DFT results

HISS predicts that orthorhombic HfTaPdSb3 (space group I212121) has a volume of 21 Å³ per atom.

DFT-HSE06 gives orthorhombic WAlSe4 (space group Cmmm) a volume of 22 Å³ per atom.

DFT-r2SCAN gives trigonal RbZnInBr6 (space group P312) a volume of 35 Å³ per atom.

rMS-RPBEl predicts that Cs2AuCdI (space group P4/nmm) (at 4 GPa) has a volume of 37 Å³ per atom.

DFT-PBEsol predicts that orthorhombic Cs2AuAs (space group Cmcm) (at 8 GPa) has a volume of 27 Å³ per atom.

HSE12+SOC gives LaRh (space group P21/m) a volume of 24 Å³ per atom.

DFT-r2SCAN gives In2Al2P3As (space group Amm2) a volume of 24 Å³ per atom.

PET-OMat-S (machine-learned potential) gives tetragonal MgGa2Ge (space group P4/mmm) (remark: doubtful: it relaxed to a cell whose proportions differ from the given one's by over 8%) a volume of 19 Å³ per atom.